crystal	space group	system	theory	remark	net magnetization [μ_B/atom]	lab value
BaV₂CoO₈	P3̄	-	r²SCAN+rVV10	-	0.42	-
(110) Ti₂CrRh surface	P4/mmm	6.4 Å slab	r2SCAN	-	0.55	-
(100) Sr₂NiO₃Cl surface	P4/nmm	3.8 Å slab	HSE06	-	0.14	-
(010) double perovskite La₂NiPtO₆ surface	-	11.3 Å slab	PBEsol	-	0.10	-
(110) Fe₂PtPd surface	P4/mmm	7.6 Å slab	HISS	doubtful: the run may have ended in a false, metastable or unconverged electronic or spin state	1.87	-
Mn2FeGe	F-43m	-	WC	doubtful	0.52	-
InZnVF₆	P312	-	PBEsol+U	-	0.22	-
Mn₅Fe₃Co₄Sn₂Si₂	I4̄2m	-	HSE03	-	2.06	-
MnFeAl₂	-	(110) surface slab, thickness ≈ 8 Å	r2SCAN	-	1.35	-
Fe3Al	P63/mmc	-	HSE06	-	2.11	Fe3Al (Fm-3m): saturation moment per atom 1.3 μB
(101̄0) WCo surface	R3̄m	3.9 Å slab	HSE06	-	0.87	-
PdNiF6	R-3	(11-20) surface, 9.8 Å film	PBEsol+U	-	0.25	-
(0001) MnFe₄ surface	R3̄m	4.0 Å slab	r2SCAN	-	3.01	-
(100) trirutile Ta₂VO₆ surface	-	9.5 Å slab	MGGAC	not the ground state	0.33	-
Cr2Pt6B	-	(111) film, about 14 Å thick (on the ordered crystal's own axes), with Mo for the outermost Cr	HSE06	-	0.73	-
MnNiS₂O₈	P3̄m1	-	LDA+U	-	0.58	-
(100) Cs₂RhF₄Cl₂ surface	I4/mmm	3.5 Å slab	HSE03	-	0.11	-
SrRhF6	R-3m	(11-20) surface, 10.8 Å film	r2SCAN	-	0.12	-
CaMgFe₆O₁₀	Amm2	-	r2SCAN	-	1.56	-
(001) Al₂V₂O₇ surface	C2/c	9.7 Å slab	r2SCAN	-	0.18	-
americium(III) chloride	P6₃/m	-	PBEsol+U	-	1.50	-
nickel trifluoride	-	(112̄0) surface slab, ca. 10 Å thick, outermost fluorine exchanged for bromine	HSE03	-	0.38	-
(101) Nb₅Mo₄Fe surface	P4/mmm	9.3 Å slab	HSE06	-	0.14	-
VNbO4	C2/m	(110) surface, 7.3 Å film	N12	-	0.33	-
MnAuAg	I4mm	-	PBEsol	-	1.33	-
(101) Fe₅AlSi₄ surface	P4/mmm	5.4 Å slab	PBEsol	-	0.49	-
MgLa2FeS6	R-3	-	PBEsol	-	0.18	-
LaRuSbO6	P312	-	sX-LDA	-	0.22	-
(110) CoNi₂Cu surface	P4/mmm	5.2 Å slab	r2SCAN	-	0.84	-
Sc2RuIr	-	(110) film, about 9 Å thick, with Co for the outermost Ir	PBEsol	-	0.07	-
Ti₄Fe₂Ir₄Pd₂ZnGa₃	Fmm2	-	HISS	-	0.25	-
(110) Zr₂VTe₄ surface	C2/m	11.2 Å slab	PBEsol	-	0.38	-